DFT-PBEsol predicts that Cu2HgTiS2Se2 [Fmm2] has a formation enthalpy of -0.5 eV atom⁻¹. r²SCAN-L predicts that AuAg2Te2 [C2/m] (remark: doubtful: it includes the strain energy of another functional's geometry) has a formation enthalpy of 0.0 eV atom⁻¹. DFT-r2SCAN predicts that La3Pt2N3P2 [I4/mmm] (in the La3Ni2N3P2 lattice) has a D(E) averaged from about 0.2 eV below to about 0.2 eV above EF of 0.309 states/eV per atom. PET-OMAD-S (machine-learned potential) predicts that K8AgAuBr6 [Immm] has a K0 of 14 GPa.